First-principles data

TlSn<sub>2</sub>VF<sub>8</sub> (P-1) / r²SCAN+U / magnitude of the spin contribution to the vanadium magnetic moment in the presence of SOC: 1.54 Bohr magnetons / total spin magnetic moment with spin-orbit coupling: 2.00 μB per formula unit
CrTi<sub>2</sub>Te<sub>6</sub> (C2/m) / r²SCAN+rVV10 / Ti quadrupolar coupling constant C<sub>Q</sub> (absolute value): 15.1 MHz / highest ν<sub>NQR</sub>(Ti): 3.23 MHz
Zn2GaAsO6 (C2/c) / HSE06 / theoretical direct band gap: 3.96 eV / theoretical band gap with SOC: 3.92 eV
VNi<sub>4</sub>Zn (C2/m) / r2SCAN / elastic tensor component C<sub>46</sub>: -34.6 GPa
N<sub>2</sub>TeSe<sub>2</sub> (C2/m) / r²SCAN+rVV10 / elastic tensor component C<sub>11</sub>: 55.9 GPa / elastic tensor component C<sub>12</sub>: 15.4 GPa / elastic tensor component C<sub>13</sub>: 5.0 GPa / elastic tensor component C<sub>22</sub>: 55.1 GPa / elastic tensor component C<sub>23</sub>: 4.9 GPa / elastic tensor component C<sub>33</sub>: 10.4 GPa
RbPa<sub>2</sub>Br<sub>8</sub> (P-1) / r²SCAN+rVV10 / m<sub>n</sub>* at 10° to the bc-plane normal: 1.1 m_e / electron effective mass along b: 5.5 m_e
Y<sub>3</sub>Se (R-3m) / r²SCAN+rVV10 / Y–Se nearest-neighbor distance: 2.88 Å / distance between nearest yttrium atoms: 3.64 Å
K3Sc(PO4)2 (P-3) / r2SCAN / CBM effective mass: 3.10 m_e
BiGaSe<sub>3</sub> (Ama2) / r²SCAN shifted to the HSE06 gap+SOC / zero-frequency electronic refractive index: 3.12 / electronic contribution to the dielectric constant: 9.75 / real part of the complex refractive index at 589 nm: 4.11 / long-wavelength Δn: 0.080 / birefringence value (Δn) at λ = 589 nm: 0.374 / direct optical absorption onset E<sub>onset</sub> at 1 μm⁻¹: 1.78 eV
Ti<sub>10</sub>In<sub>3</sub>Sb<sub>3</sub> (P-62m) / r2SCAN / spectral reflectance R(λ) at 450 nm: 42 % / spectral reflectance R(λ) at 550 nm: 49 % / spectral reflectance R(λ) at 633 nm: 56 % / spectral reflectance R(λ) at 650 nm: 56 %
Ni<sub>2</sub>AuSe<sub>4</sub> (P-1) / r2SCAN / elastic tensor component C<sub>45</sub>: -2.4 GPa / elastic tensor component C<sub>46</sub>: 0.0 GPa / elastic tensor component C<sub>56</sub>: 10.0 GPa
Ba<sub>5</sub>Rh (Pmma) / r2SCAN / Ba–Rh nearest-neighbor distance: 3.04 Å / distance between nearest barium atoms: 3.87 Å
Rb<sub>2</sub>BePo<sub>2</sub> (Ibam) / r²SCAN+rVV10 shifted to the HSE06 gap / zero-frequency electronic refractive index: 2.31 / electronic contribution to the dielectric constant: 5.32 / real part of the complex refractive index at 589 nm: 2.53 / long-wavelength Δn: 0.126 / birefringence value (Δn) at λ = 589 nm: 0.148 / direct optical absorption onset E<sub>onset</sub> at 1 μm⁻¹: 2.45 eV
Ba<sub>4</sub>RuRe<sub>2</sub>O<sub>12</sub> (R-3m) / r2SCAN / average volume of barium atoms by Bader partitioning: 21.1 Å³ / average volume of ruthenium atoms by Bader partitioning: 11.9 Å³ / average volume of rhenium atoms by Bader partitioning: 8.8 Å³ / average volume of oxygen atoms by Bader partitioning: 12.1 Å³
BaSe<sub>2</sub> (I4/mmm) / r²SCAN+rVV10 shifted to the HSE06 gap / zero-frequency electronic refractive index: 2.32 / electronic contribution to the dielectric constant: 5.40 / real part of the complex refractive index at 589 nm: 2.66 / long-wavelength Δn: 0.331 / birefringence value (Δn) at λ = 589 nm: 0.378 / direct optical absorption onset E<sub>onset</sub> at 1 μm⁻¹: 2.08 eV
CsPdNpTe<sub>3</sub> (P2<sub>1</sub>/m) / r²SCAN+rVV10 / Fermi-level density of states: 0.29 per eV per atom
YScPd<sub>4</sub>Al<sub>2</sub> (P-6m2) / r2SCAN / EFG V<sub>zz</sub> (Y): -6.09 ×10²¹ V/m² / Y quadrupolar asymmetry parameter η<sub>Q</sub>: 0.00 / EFG V<sub>zz</sub> (Sc): -2.61 ×10²¹ V/m² / Sc quadrupolar asymmetry parameter η<sub>Q</sub>: 0.00 / Sc quadrupolar coupling constant C<sub>Q</sub> (absolute value): 13.9 MHz / highest ν<sub>NQR</sub>(Sc): 2.97 MHz
Ag<sub>7</sub>Se<sub>3</sub>S (Cm) / r2SCAN / number of 4d electrons per silver atom in filled states: 9.8 / E<sub>F</sub>-referenced center of mass of the occupied Ag 4d partial DOS: -3.77 eV / number of 4p electrons per selenium atom in filled states: 4.8 / E<sub>F</sub>-referenced center of mass of the occupied Se 4p partial DOS: -2.78 eV / number of 3p electrons per sulfur atom in filled states: 4.8 / E<sub>F</sub>-referenced center of mass of the occupied S 3p partial DOS: -3.33 eV
YIn<sub>2</sub>PuSe<sub>4</sub> (P2/m) / r²SCAN+rVV10 / electron effective mass along b: 8.5 m_e / electron effective mass along c: 40 m_e
NaBaPuCl<sub>6</sub> (P-31c) / r²SCAN+U / volume: 32 Å³ per atom
La8As3PSe4 (R-3m) / r²SCAN+rVV10 / CIE 1976 lightness: 56 / a*: -10 / b* (CIELAB color): -7 / metric chroma C*<sub>ab</sub>: 12
YMo<sub>2</sub>Si<sub>2</sub>C (P4/mmm) / r2SCAN / interband imaginary permittivity ε″ at 0.5 eV: 49 / interband imaginary permittivity ε″ at 0.75 eV: 35 / interband imaginary permittivity ε″ at 1 eV: 29 / interband imaginary permittivity ε″ at 1.25 eV: 24 / interband imaginary permittivity ε″ at 1.5 eV: 25 / interband imaginary permittivity ε″ at 2 eV: 23
LaPdZnSi<sub>2</sub> (I-4m2) / r2SCAN / plasma frequency: 4.29 eV / root-mean-square Fermi velocity: 7.28 ×10⁵ m/s / ρ<sub>0λ</sub> product: 20.0 ×10⁻¹⁶ Ω m² / minimum plasma frequency: 3.92 eV / maximum plasma frequency: 4.46 eV / ρλ along the most favorable axis: 19.8 ×10⁻¹⁶ Ω m²
VWCr (I4mm) / r2SCAN / elastic tensor component C<sub>11</sub>: 470 GPa / elastic tensor component C<sub>12</sub>: 156 GPa / elastic tensor component C<sub>13</sub>: 167 GPa / elastic tensor component C<sub>33</sub>: 455 GPa / elastic tensor component C<sub>44</sub>: 89.6 GPa / elastic tensor component C<sub>66</sub>: 88.3 GPa
KLiPu<sub>2</sub>O<sub>4</sub> (Cmcm) / r²SCAN shifted to the HSE06 gap / theoretical absorption onset relative to the band gap: 0.00 eV / direct optical absorption onset E<sub>onset</sub> at 10 μm⁻¹: 2.37 eV / direct contribution to the absorption coefficient at 589 nm: 0.00 per μm / ideal solar cell efficiency for a 0.5 μm thick absorber with direct absorption only: 17.1 %
NbRu (P4/mmm) / r2SCAN / average Bader charge of Nb: 1.13 e / average Bader charge of Ru: -1.13 e
MgCrSiO<sub>5</sub> (C2/c) / r²SCAN+U / CBM effective mass: 1.20 m_e
TiNi4Pt (P6/mmm) / r2SCAN / resistivity–mean free path product along the worst axis: 31.3 ×10⁻¹⁶ Ω m²
Ba<sub>4</sub>Cu<sub>3</sub>Zn (Pmm2) / r2SCAN / distance between nearest copper atoms: 2.47 Å / Cu–Zn nearest-neighbor distance: 2.51 Å / Ba–Cu nearest-neighbor distance: 3.24 Å / Ba–Zn nearest-neighbor distance: 3.38 Å
TaVMoRu (P4mm) / r2SCAN / resistivity–mean free path product along the worst axis: 17.0 ×10⁻¹⁶ Ω m²
CrNi<sub>15</sub>Ge<sub>4</sub> (P4/mmm) / r2SCAN / volume: 11 Å³ per atom
Pb3Mn5V2O16 (P-3m1) / HSE06 / theoretical E<sub>g</sub>: 1.6 eV